Calculated properties

With PBEsol on r2SCAN+rVV10 geometries, we obtain for a free-standing (101) film of 6 cation layers cut from anatase (I41/amd) TiO2 (2×1 cell, bare, doped with 2 Y for Ti and 1 O vacancy per 39 Å² cell, dopants in the second cation layer) (remark: the same calculation in r2SCAN+rVV10 missed its lab check) an yttrium segregation energy with respect to the slab center (negative values favor segregation) of -0.172 eV per Y.
With r2SCAN+rVV10, we obtain for a Pca2_1 Hf0.5Zr0.5O2 (100) slab in vacuum (6 cation layers) (polar axis c, Hf and Zr in alternate planes, 1×2 cell, bare, doped with 1 Y for Hf and 1 interstitial H per 51 Å² cell, dopants in the second cation layer at the face with the lower vacuum level before doping) (remark: this method missed its lab check; includes a move of the H to the surface; the doped film is only metastable with the dopants in the middle) an yttrium segregation energy with respect to the slab center (negative values favor segregation) of -1.134 eV per Y.